Calculated properties

[HSE] NiAg₆Al (P4/mmm, tetragonal): electronic DOS in a window of about ±0.2 eV centered on the Fermi energy = 0.320 states/eV per atom
[GGA-PBEsol] Ru2Co3Si10 (R-3m), at 5 GPa: calculated band gap = 0.00 eV
[HSE12s] FePtAl₂ (P4/mmm, tetragonal): calculated band gap = 0.00 eV
[r²SCAN+D3(BJ)] Li₃GaN₂ (Ia3̄, cubic), -1% (110) biaxial strain: mean high-frequency relative permittivity = 4.714, static refractive index n(0) averaged over directions = 2.171
[r²SCAN] Ba2Ge2AsP3 (C2), -0.8% uniaxial strain along [001]: V/N = 26.5 A^3/atom
[r²SCAN+D3(BJ)] WSBr4 (P-1) (remark: doubtful): electron effective mass m* = 3.70 mₑ
[rVV10] C₂₈H₁₂F₄N₄O₂S₂ (P1̄, triclinic), under 2 GPa (remark: doubtful: the cell isn't fully relaxed): directional harmonic mean hole mass ⟨1/mh*⟩⁻¹ = 0.966 mₑ
[r²SCAN+D3(BJ)-ATM] C₁₃H₁₀N₄O₅ (C2, monoclinic), -1.5% (010) biaxial strain: strain energy per atom = 0.503 meV/atom, average in-plane stress (tensile positive) = -0.592 GPa
[PET-OMat-S+D3(BJ) (machine-learned potential)] MgCu2TiTe4 (I-42m) (remark: without LO-TO splitting): top zone-centre optical mode = 291 1/cm
[MACE-MPA-0 (machine-learned potential)] NbMnPd₆ (P4/mmm, tetragonal): ΔEf = -0.38 eV per atom
[r²SCAN+D3(BJ)] TiMo₃SSe₇ (Cm, monoclinic): V/N = 20.4 A^3/atom
[SevenNet-l3i5 (machine-learned potential)] W₃Mo₂ (Fmmm, orthorhombic), +0.75% strain applied along the [001] axis: strain energy per atom = 0.563 meV/atom, uniaxial stress (tension positive) = 1.514 GPa
[vdW-DF2] Co₂RuNiCu₃ (Fmm2, orthorhombic), I4mm atomic arrangement with 40% mixed pairs: electronic DOS in a window of about ±0.4 eV centered on the Fermi energy = 0.969 states/eV per atom, spin polarisation of the electronic states near the Fermi level = -27.03 %, largest local spin magnetic moment μ_spin = 1.495 μ_B
[GGA-PBEsol] Bi₂RuAlO₆ (R3̄m, rhombohedral): ΔEf = -1.48 eV per atom
[r²SCAN] VTaSiC₃ (P3m1, trigonal), +1% [11̄00] uniaxial strain, lateral dimensions fixed: electronic DOS in a window of about ±0.2 eV centered on the Fermi energy = 0.435 states/eV per atom, strain energy per atom = 1.308 meV/atom, uniaxial stress (tension positive) = 3.586 GPa
[HSE] InAl₄PSb₄ (I4̄, tetragonal), under 1 GPa: calculated band gap = 1.78 eV
[GGA-PBEsol] MnCN₂ (P6₃/mmc, hexagonal) (remark: not the ground state): V/N = 11.1 A^3/atom
[r²SCAN] Ba₃GeS₄ (P4/mmm, tetragonal): directional harmonic mean hole mass ⟨1/mh*⟩⁻¹ = 0.385 mₑ, median optical transition energy = 4.164 eV
[GGA-PBEsol] DyAgCu4 (F-43m), +2% biaxial strain in the (111) plane, other dimensions held: total magnetic moment per atom = 0.81 μ_B/atom; vs expt.: unstrained DyAgCu4 (AuBe5 type, F-43m): saturation moment per atom 1.47 μB (polycrystal, 4.2 K, extrapolated to infinite field, Faraday magnetization)
[r²SCAN-L] SnPt₃Se₈ (P3̄m1, trigonal) (remark: doubtful: it includes the strain energy of another functional's geometry): ΔEf = -0.40 eV per atom
[PET-OMAD-S (machine-learned potential)] Mg₅Zn (Amm2, orthorhombic), +3% (100) biaxial strain: V/N = 21.5 A^3/atom
[r²SCAN] Ge₄S₂SeTe (R3m, rhombohedral): directional harmonic mean hole mass ⟨1/mh*⟩⁻¹ = 0.486 mₑ
[mBEEF] La2Cu3Al4Ge (P-4m2): electronic DOS in a window of about ±0.2 eV centered on the Fermi energy = 0.393 states/eV per atom
[HSE] Mg₂HgS₂Te (I4̄m2, tetragonal), cell parameters taken from Cd₂HgS₂Te: calculated direct band gap = 1.800 eV